r2SCAN run on PaOs3B [P-6m2] finished: cell volume per atom = 15.1 A^3/atom
r2SCAN run on (20-21)-oriented Ni2SbTe surface [P-6m2], treated as non-magnetic finished: E_surf = 0.62 J/m^2
r²SCAN+U run on Ti3V10O16 [R-3m] finished: magnetisation μ₀M with spins free to rotate = 0.00 T, net magnetization per magnetic atom after relaxation of the spin directions = 0.00 Bohr magnetons
r2SCAN run on MgSnN2 [I-42d] finished: net magnetic moment μ = 0.00 Bohr magnetons per atom
r²SCAN+rVV10 run on ScMoSbO6 [P2_12_12] finished: crystal density = 4.96 g cm⁻³, energy above the lowest-energy combination of other phases = 23 meV per atom, crystal binding energy relative to isolated atoms = 5.79 eV per atom
r2SCAN run on DyMn3Co2 [Cmmm] (remark: 4f moments left out) finished: net magnetic moment μ = 0.77 Bohr magnetons per atom
r2SCAN run on KTiCd5 [P-1] finished: crystal density = 6.58 g cm⁻³, energy above the lowest-energy combination of other phases = 61 meV per atom, crystal binding energy relative to isolated atoms = 1.61 eV per atom, density of states at the Fermi energy = 0.45 per eV per atom
r2SCAN run on RuReO4 [Pnc2] finished: computed band gap = 0.00 eV
rev-vdW-DF2 run on Sb2SiTe4 [R-3m] finished: cell volume per atom = 30.4 A^3/atom
HSE06 run on Si2B11P [Cm] finished: computed band gap = 2.42 eV
the RPA on the bulk modulus (on r²SCAN's orbitals) run on CuBeGaSe3 [Cm] finished: bulk modulus in the random-phase approximation = 73 GPa
r2SCAN run on SrMgPF [R-3m] finished: crystal density = 3.26 g cm⁻³, energy above the lowest-energy combination of other phases = 18 meV per atom, crystal binding energy relative to isolated atoms = 4.24 eV per atom
r²SCAN+rVV10 run on ScSb3S6 [C2/m] finished: formation energy from the elements = -0.71 eV per atom
r2SCAN run on Hf2Ti3Co8In3 [Pm-3m] finished: formation energy from the elements = -0.29 eV per atom
r²SCAN+rVV10 run on (0001)-oriented BaCdInBi2 surface [P6_3/mmc] finished: E_surf = 0.52 J/m^2
r²SCAN+U run on Sc2GaTiO6 [Pbcm] finished: maximum local moment m_max = 0.57 Bohr magnetons, saturation magnetization = 0.00 T, energetic preference for ferromagnetism over the lowest-lying alternative ordering = -130 meV per magnetic atom